DFT results

Formula & Case & experiment & Method & CBM depth below vacuum [eV] \\
\hline
57R-carborundum & (01-12) surface plane, terminated by SiC (out of Si$_{4}$C$_{4}$) over half a plane of Si$_{4}$C$_{4}$, half a plane of Si$_{4}$C$_{4}$, Si$_{2}$C$_{2}$ (out of Si$_{3}$C$_{3}$), Si$_{4}$C$_{3}$ (out of Si$_{4}$C$_{4}$) and Si$_{4}$C$_{4}$, from the bulk band edges & SiC (6H, P63mc): electron affinity 3.8 eV & HSE06 hybrid DFT & 3.55 \\